Computed values

Q: What does PET-OMat-S (machine-learned potential) give for the (100) surface plane of D022 VAl3 (film thickness 9.4 Å)?
A: The surface formation energy is 1.82 J/m2.

Task: estimate the LDA result for the (001) surface plane of AgTcO4 in I41/a (film thickness 5.5 Å).
Answer: surface formation energy 0.37 J/m2

Q: What does PBEsol+D3(BJ) give for the (110) surface of vacancy-ordered double perovskite Cs2SnCl6 in Fm-3m (11.0 Å film) (remark: doubtful: it includes the strain energy of another functional's geometry)?
A: The surface formation energy is 0.28 J/m2.

Q: What does AM05 give for the (11-20) surface plane of MgZnSe2 in P3m1 (film thickness 4.1 Å)?
A: The surface formation energy is 0.34 J/m2.

Task: estimate the PBE+D3 result for the (11-20) surface plane of AlB2P3 in P3m1 (film thickness 6.8 Å) (remark: doubtful: it includes the strain energy of another functional's geometry).
Answer: surface formation energy 1.11 J/m2

Q: What does PBEsol give for the (010) surface plane of FeNiB2 in P21/m (film thickness 9.0 Å) (remark: doubtful)?
A: The surface formation energy is 3.31 J/m2.

Task: estimate the PBE result for the (11-20) surface plane of Nb2C in P-3m1 (film thickness 6.2 Å).
Answer: surface formation energy 3.07 J/m2

Task: estimate the EAM (force field) result for the (100) surface plane of B11 TiAg in P4/nmm (film thickness 10.2 Å).
Answer: surface formation energy 1.30 J/m2

Task: estimate the PBE result for the (11-20) surface of MnTiSb2 in P-3m1 (4.0 Å film).
Answer: surface formation energy 0.72 J/m2

Task: estimate the PBE result for the (100) surface plane of Pd2GeSi in Pmn21 (film thickness 6.9 Å) (remark: doubtful: it includes the strain energy of another functional's geometry).
Answer: surface formation energy 1.25 J/m2

Task: estimate the PBE result for the (10-10) surface of C14 TaCo2 in P63/mmc (12.4 Å film).
Answer: surface formation energy 2.77 J/m2

Task: estimate the PET-OMat-S (machine-learned potential) result for the (110) surface plane of Heusler NbRu2Al (film thickness 8.7 Å).
Answer: surface formation energy 2.53 J/m2